First-principles data

θ-TaN(0001), with a full layer of NH in the places of the next N, Ta atom (in Cl3Ta; bonded to 3 Cl, and to 3 N of the surface) of the adsorbed product of the step N-TaCl4* + H → N-TaCl3* + HCl (earlier: TaCl5 binds at N-H and loses Cl as HCl), adsorption density 1.12 nm⁻²
functional: r2SCAN ΔSCF on r2SCAN+rVV10 geometries
remark: its lab check passed, but had no case like this; an idealized termination; the program warned about the relaxation's electronic state; the slab is probably too thin, so it may be 0.4 eV off; the product may have lower forms; less sure for a transition metal in a compound
binding energy offset of the tantalum 4f7/2 photoemission peak from the substrate's own peak: 0.95 eV
initial-state contribution to the Ta 4f7/2 core-level shift relative to the substrate peak: 1.07 eV
final-state (screening) contribution to the Ta 4f7/2 binding energy shift from the substrate line: -0.12 eV